DFT results

| crystal | symmetry | case | method | remark | result |
|---|---|---|---|---|---|
| Au4Al (001) surface | No. 87 | 9.5 Å thick film | SCAN+rVV10 | - | work function 4.68 eV |
| LaYZnAl | No. 216 | - | SG4 | - | N(E) within ~0.4 eV of EF 0.773 states/eV per atom |
| TlCdInBr6 (11-20) surface | No. 149 | 14.0 Å thick film | HSE06 | - | computed minimum direct energy gap 3.879 eV |
| MgHg2Zn2Te5 | No. 44 | - | r²SCAN | - | computed Eg 0.73 eV |
| L12 Pt3In | No. 221 | germanium at the indium position, substitution level 1/8 | MACE-MPA-0 (machine-learned potential) | - | substitution energy 0.43 eV |
| HfMn4In | F-43m | neutral In-on-Hf antisite, 24-atom cell, from the pure elements | PET-OMat-S (machine-learned potential) | - | formation energy E_f 2.23 eV |
| tin disulfide | No. 141 | carbon at the sulfur position, substitution level 1/16 | vdW-DF-cx | doubtful: it includes the strain energy of another functional's geometry | substitution energy 5.52 eV |
| Sr4Al2InPbBi8 | No. 25 | - | r²SCAN | - | D_calc 8.122 g/cm³; average nearest-neighbor distance ⟨dNN⟩ 3.435 Å; cell parameter a 4.784 Å; b lattice parameter 7.122 Å; unit cell dimension c 14.39 Å; average distance from In to its 12 nearest neighbors 3.560 Å |
| Si7C (100) surface | No. 121 | 7.8 Å thick film | GGA-PBEsol | - | work function 4.81 eV |
| In5N2PAs2 | No. 8 | - | optPBE-vdW | - | N(E) within ~0.4 eV of EF 0.049 states/eV per atom |
| InAlP2 | No. 8 | selenium at the phosphorus position (site 1 of 6), substitution level 1/18 | r²SCAN | - | cell parameter a 17.64 Å; b lattice parameter 4.017 Å; unit cell dimension c 8.049 Å; average of the 4 shortest interatomic distances from the doping site 2.681 Å; lattice volume change on a per-atom basis 0.582 % |
| CuGePSe (11-20) surface | No. 160 | 9.6 Å thick film | GGA-PBEsol | - | N(E) within ~0.2 eV of EF 0.164 states/eV per atom |
| TiNb2Mo5 | No. 139 | chromium at the molybdenum position (next to 2 Mo, 4 Nb and 2 Ti), dopant: Cr, 10% | HSE06 | doubtful: the k-mesh, or the interpolation on it, may be too coarse | N(E) within ~0.4 eV of EF 0.687 states/eV per atom |
| K2CuIrH6 (11-20) surface | No. 164 | 8.4 Å thick film | LDA | - | γ_surf 0.42 J/m2 |
| CdZn2Te3 | No. 36 | - | r²SCAN | - | cell parameter a 13.25 Å; b lattice parameter 7.654 Å; unit cell dimension c 7.250 Å |
| LiH2N | No. 15 | free-standing 2D crystal, N = 3 layers | MVS | - | ionization potential 4.60 eV |
| ScAgSn | No. 186 | - | BEEF-vdW | - | N(E) within ~0.4 eV of EF 0.325 states/eV per atom |
| TiPdZn2 | F-43m | neutral Ti vacancy, 32-atom cell, from the pure elements | MS-B86bl | doubtful: it includes the strain energy of another functional's geometry | formation energy E_f 1.02 eV |
| HfTi3Pd2 (110) surface | No. 99 | 8.8 Å thick film | SevenNet-l3i5 (machine-learned potential) | - | γ_surf 1.26 J/m2 |
| Ca2ZnTeO6 | R3 | - | GGA-PBEsol | - | cell parameter a 5.545 Å; unit cell dimension c 13.46 Å |
| MgHg2SSe2 | Cm | - | LDA | - | computed Eg 0.00 eV |
| Mg2La3Pt2AuIn (010) surface | No. 38 | 19.7 Å thick film | r2SCAN+SOC | - | work function 2.73 eV |
| Ni5B3 | No. 69 | cobalt at the nickel position (15-fold site), substitution level 1/20 | GGA-PBEsol | - | cell parameter a 7.260 Å; b lattice parameter 7.265 Å; unit cell dimension c 10.16 Å; average of the 15 shortest interatomic distances from the doping site 2.438 Å; lattice volume change on a per-atom basis -0.149 % |
| CoVS3 (100) surface | No. 11 | 11.6 Å thick film | HSE06 | doubtful: it includes the strain energy of another functional's geometry | γ_surf 1.15 J/m2 |